DFT results

a-Al2O3 (7.2 OH/nm²), surface Al atom (bonded to 5 O, and to N of the adsorbate; 1.9 Å below the adsorbate-free surface's top heavy atom) beside intact adsorbed pyridine, θ = 0.90 nm⁻²; r2SCAN ΔSCF on r2SCAN+rVV10 geometries (remark: one small patch, and a learned potential made the glass; the surface is metastable, as it has a lower form; its calibration, in a metal, may not carry over); Al 2p3/2 core-level binding energy (CLBE, from the surface's pre-adsorption vacuum level, aligned to one measured peak): 79.68 eV